According to AM05, ordered Cu2Zn0.5Cd0.5GeSe4 in #38 has an alloy formation enthalpy from the Fmm2 parent compounds Cu2ZnGeSe4 and Cu2CdGeSe4 of 3.189 meV atom⁻¹.